DFT results

HSE06 predicts that the (001) surface of thallous triiodide (TlI3) [No. 62] (thickness t = 9.6 Å) has a theoretical Eg of 2.74 eV.
HSE06 gives Ti4BiN2S [No. 187] a theoretical Eg of 0.00 eV.
HSE06 gives intermetallic Ti2Ga3(110) [No. 83] (thickness t = 17.6 Å) a theoretical Eg of 0.00 eV.
HSE06+D3 gives a freestanding sheet of WMo3Se4Te4 [No. 8] (1 layer thick) a theoretical Eg of 1.86 eV.